Q: What does DFT-r2SCAN give for BaRuI6 (#51)?
A: The heat of formation is -0.84 eV per atom.

Q: What does DFT-r2SCAN give for Sr2Ga2Te5 (#9)?
A: The mass density is 5.01 g cm⁻³, the energy above the convex hull of competing phases is 37 meV atom⁻¹ and the energy of cohesion is 3.40 eV per atom.

Q: What does r2SCAN+rVV10 give for Ir3BSb (#11)?
A: The mass density is 15.43 g cm⁻³, the energy above the convex hull of competing phases is 312 meV atom⁻¹, the energy of cohesion is 6.31 eV per atom and the Fermi-level density of states is 0.51 per eV per atom.

Q: What does r2SCAN+rVV10 give for Pb4OS3 (#221)?
A: The mass density is 8.01 g cm⁻³, the energy above the convex hull of competing phases is 204 meV atom⁻¹, the energy of cohesion is 3.68 eV per atom and the Fermi-level density of states is 0.05 per eV per atom.

Task: estimate the r2SCAN+rVV10 result for Ca5P3 (#193).
Answer: mass density 2.50 g cm⁻³, energy above the convex hull of competing phases -31 meV atom⁻¹, energy of cohesion 4.01 eV per atom and Fermi-level density of states 0.05 per eV per atom

Task: estimate the DFT-r2SCAN result for Mo6Co5Si7 (#63).
Answer: heat of formation -0.40 eV per atom

Task: estimate the DFT-r2SCAN result for CrHf3N5 (Cmc21).
Answer: mass density 10.76 g cm⁻³, energy above the convex hull of competing phases 54 meV atom⁻¹ and energy of cohesion 6.76 eV per atom

Task: estimate the DFT-r2SCAN result for Ti3Pd8Zn2Sn3 (Pm-3m).
Answer: net magnetization 0.00 Bohr magnetons per atom